Calculated properties

| Compound | Space group | System | Functional | Remark | Result |
|---|---|---|---|---|---|
| monoclinic (P21/c) HfO2 with Al on 6.25% of the cation sites, Sc on 6.25% of the cation sites and compensating vacancies on 3.12% of the O sites | - | stress-free, one quasi-random Hf28Al2Sc2O62 cell | r²SCAN | not checked against measurements | mean optical dielectric constant 4.42 |
| MeCp adsorbed on Rh(111) | - | - | rev-vdW-DF2 | - | shortest C-Rh distance (adsorbate C, surface Rh) 2.11 Å; d_max(C-C) within the adsorbate 1.50 Å |
| the gas-phase dissociative electron attachment e⁻ + Zn(OH)(dmap) → Zn(dmap) + OH⁻ | - | dmap: 1-dimethylamino-2-propoxo | r²SCAN-D4//ωB97X-D3(BJ) | not checked against measurements | Eth (thermochemical, 0 K) 2.58 eV |
| reaction Ti(CH3CH(CH3)O)* + H* → Ti* + CH3CH(CH3)OH* on Al-terminated Al3Ti(110) | - | - | r²SCAN+rVV10//rev-vdW-DF2 | the same calculation in rev-vdW-DF2 missed its lab check; only an estimate, as no saddle converged | activation energy Ea (reference: reactants adsorbed separately) 2.32 eV |
| ZB Al0.67Sc0.33N:Mg (Mg on 18.8% of cation sites, compensating V_N on 6.25% of N sites) | - | cell and ions relaxed to zero stress, single Al23Sc16Mg9N45 SQS cell | r²SCAN+rVV10 | - | cell volume divided by the number of cation sites 24.74 Å3 |
| C | Fd-3m | Mg on C's site, in its lowest form at each charge | HSE | - | variation in defect formation energy with Fermi level at the top of the valence band, charge state -2, isotropic volume change of -1.5% 496 meV; variation in defect formation energy with Fermi level at the top of the valence band, charge state -2, isotropic volume change of +1.5% -489 meV; ΔEf at -2% biaxial strain in the (001) plane, lowest-energy defect orientation, q = -2, EF = E_VBM 850 meV; ΔEf at +2% biaxial strain in the (001) plane, lowest-energy defect orientation, q = -2, EF = E_VBM -1675 meV; change in defect formation energy at -1% strain under uniaxial stress along [110] for charge state -2, most favorable orientation, Fermi level at the VBM 176 meV; change in defect formation energy at +1% strain under uniaxial stress along [110] for charge state -2, most favorable orientation, Fermi level at the VBM -417 meV |
| monoclinic hafnium oxide | - | point defect Na_{Hf}, overall spin moment 1 μB when the defect charge is 0, 0 μB when it is -1, metastable arrangement when it is 0 | DD-r²SCAN | the host also self-traps holes; from an extrapolated curve; such barriers missed their lab check, and real ones can be far lower | height of the crossing point above the initial-state minimum in the configuration coordinate diagram, hole capture at q = -1 0.00 eV; hole capture barrier from Marcus theory (initial charge state -1) 0.00 eV |
| bare anatase TiO2(101) | - | ordered monolayer of the thiol C6H6S (R-SH → RS* + H*, R = phenyl, H* on a surface anion), 2.58 molecules per nm², 1 per cell | optB88-vdW on rev-vdW-DF2 geometries | this kind of calculation missed its lab check; such changes were mostly too negative; protons moved, so the layer isn't quite the equation's product | vacuum level shift ΔE_vac on coating, excluding band bending -1.10 eV |
| gaseous AlMe3(SMe2) | - | name: (dimethyl sulfide)trimethylaluminium | binary-encounter-Bethe (BEB) theory on Hartree-Fock orbitals with an ωB97M-V threshold | not checked against measurements | kiz (Maxwellian, Te = 2 eV) 7e-16 m³/s; kiz (Maxwellian, Te = 3 eV) 5.2e-15 m³/s; kiz (Maxwellian, Te = 5 eV) 3.2e-14 m³/s; kiz (Maxwellian, Te = 10 eV) 1.6e-13 m³/s |
| trigonal Pt2Al3 | P-3m1, trigonal | exactly stoichiometric | RPBE + transition-state theory with r²SCAN vibrations | the same calculation in r2SCAN missed its lab check on diffusion in compounds; a lower path may exist | Ea of the formula-unit net-transport diffusivity (not tracer) at 300 °C, ⊥ c 3.34 eV; log10 of the mass-transport (not tracer) diffusion coefficient of whole formula units in cm²/s at 100 °C in the basal plane -45.2; log10 of the mass-transport (not tracer) diffusion coefficient of whole formula units in cm²/s at 300 °C in the basal plane -29.5; log10 of the mass-transport (not tracer) diffusion coefficient of whole formula units in cm²/s at 400 °C in the basal plane -25.1 |
| amorphous 1:3:2 indium-gallium-zinc oxide | - | Ga atom (bonded to 4 O; 2.93 Å from the defect) at interstitial H (charge -1; as H on metal; nearest metals Ga at 1.6 Å, Zn at 2.0 Å, Ga at 2.6 Å, Ga at 2.9 Å and Ga at 3.0 Å) | LAK on r²SCAN geometries | such values missed their lab check; a learned potential made the glass; usually not the lowest form at this charge | gallium-71 quadrupolar coupling C_Q 17.8 MHz |
| Cu_3 cluster on Si(100)-(2×1) with Cl on both dimer atoms, one apiece | - | lowest in energy among the heaped or upright isomers | r²SCAN+rVV10 | an atom lies within the surface | minimum intra-cluster Cu-Cu bond length 2.35 Å; distance to the nearest surface Cl atom 2.23 Å; cluster charge by Bader (QTAIM) partitioning 0.14 e; ms of the cluster (Hirshfeld, net) 0.2 μB; adhesion energy of the cluster to the support, without cluster relaxation energy (positive = attractive) 4.04 eV |
| amorphous InGaZnO4 | - | In atom (with a share of the trapped electrons; neighbours O at 2.06, 2.14 and 2.25 Å; nearest metal Ga at 2.68 Å; 2.27 Å from the defect) at an O vacancy (charge 0; the missing O was bonded to 1 In, 1 Ga and 2 Zn; nearest metals Ga at 1.8 Å, In at 2.3 Å, Zn at 2.5 Å, Zn at 2.5 Å and Zn at 3.2 Å) | r²SCAN | such values missed their lab check, which had only other elements; a learned potential made the glass | C_Q(¹¹⁵In) -420 MHz; ηQ 0.46 |
| formation of SiH2Cl* and Cl* from SiH2Cl2* on the Co/Si-terminated CoSi(100) slab with Co preadsorbed at an areal density of 20.5 nm⁻² | - | slab cell with a surface area of 1.17 nm² | RPBE//rev-vdW-DF2 | not checked against measurements; it may split as it lands; an adsorbed state may be short-lived | ΔEr (each adsorbed species calculated separately) -2.19 eV |
| isolated slab with 10 metal-atom layers built from bulk ferroelectric Pca21 Hf0.5Zr0.5O2 in the (101) orientation | - | P ∥ c, alternating Hf/Zr planes, unpassivated | r²SCAN+rVV10 | not checked against measurements | parent bulk phase energy with the monoclinic (P21/c) bulk set to zero 38.7 meV per cation; vacuum level of the positively polarized surface relative to the negatively polarized surface -2.77 eV |
| Ge (Fd-3m) doped with 1.56 at.% substitutional B (6.8×10²⁰ cm⁻³) | - | regularly spaced neutral dopants, constrained to the pristine r2SCAN cell, no SO coupling, CBM assigned to the L point | LAK on r²SCAN geometries | not checked against measurements | doping-induced valence band edge shift (aligned at the host cores) 0.057 eV; band-unfolding weight of the VBM state 99 %; proportion of the VBM wavefunction residing on B 1.3 %; energy shift of the bottom of the conduction band on doping, with the cores of the host atoms lined up 0.023 eV; unfolded weight at the conduction band edge Ec 99 %; B share of the CB edge 1.0 % |
| β-Si3N4(0001) with 6.0 NH2 and 6.0 NH per nm² | - | etch step (*N)2(*NH)SiF + H2O(g) → (*N)2SiF(OH)···*NH2 (H2O adding across the Si-N back bond (to *NH); biaxially strained by +4%), 1.62 nm² cell | HSE06-D3(BJ)//r²SCAN+rVV10 with a ωB97M-V cluster correction | not checked against measurements | energy of adsorption before reaction (negative = favourable) -0.40 eV; E(product) − E(separated reactants) 0.52 eV |
| the aqueous cleavage of the Si-O bond of SiF3-OPO(OH)2 (a cluster model of phosphosilicate glass) by HF | - | 3 further explicit waters, etchant at 1 mol/L, an alternative to the lowest path found, associative path | PBE0-D3(BJ)/SMD//B3LYP-D4 | this method missed its lab check; rough, as a constrained structure stands in for a saddle; a structure keeps a stray imaginary mode | overall free-energy barrier ΔG‡ (25 °C, largest climb from the reactants or any earlier minimum) 38.9 kJ mol⁻¹ |
| bare Ru(0001) surface | - | (benzene)(1,3-cyclohexadiene)ruthenium adsorbed on a full inhibitor layer of butanethiol (bound by BuSH → C4H9S* + ½ H2; 5.7 per nm²), in-plane cell area 1.57 nm² | r²SCAN+rVV10 | not checked against measurements | molecular adsorption energy, E(surface + molecule) − E(surface) − E(molecule) -0.56 eV |
| gaseous SeH(OiPr) | - | name: hydrido(isopropoxo)selenium | ωB97M-V//ωB97X-D3(BJ) | - | Se 4p contribution to the hole orbital after ionisation without geometry relaxation 89 %; O 2p contribution to the hole orbital after ionisation without geometry relaxation 7 %; r_rms (ionized orbital, vertical ionization) 1.5 Å |
| Mg-substituted Pbca ZrO2 (antipolar orthorhombic), Mg/(all cations) = 6.25%, compensating O vacancy site fraction = 3.12% | - | cell and ions relaxed to zero stress, single Zr30Mg2O62 SQS cell | r²SCAN | not checked against measurements | total energy relative to the ferroelectric orthorhombic phase (Pca21) -5.4 meV per formula unit |
| amorphous In-Ga-Zn oxide (In:Ga:Zn = 2:1:1) | - | Zn atom (bonded to 5 O; to 4 O without the defect; 2.56 Å from the defect) at interstitial H (charge -1; as a hydroxyl; nearest metals Zn at 2.5 Å, Zn at 2.6 Å, Ga at 2.7 Å, In at 2.8 Å and Ga at 3.0 Å) | LAK on r²SCAN geometries | such values missed their lab check; a learned potential made the glass; the structure isn't a minimum in HSE06; metals trap two of the electrons, and in HSE06 such forms are almost never as stable as charge +1; includes a lasting rearrangement of the glass | QCC C_Q for Zn-67 -21.7 MHz |
| tetragonal diplatinum silicide(103) surface | I4/mmm, tetragonal | outer planes as cut: Si/Pt/Pt/Si at depths of 0.0/0.4/1.3/1.8 Å, axes: 4.0 × 4.0 × 6.0 Å | RPBE//rev-vdW-DF2 | not checked against measurements | surface energy per unit area (at mid-range chemical potentials) 1.5 J m⁻² |
| freestanding (100)-oriented tetragonal ZrO2 (P42/nmc) thin film with a thickness of 4 cation layers | - | indices based on a 3.6 × 3.6 × 5.2 Å unit cell, bare surfaces | LDA on r²SCAN+rVV10 geometries | not checked against measurements | parent bulk phase energy with the monoclinic (P21/c) bulk set to zero 54.7 meV per cation |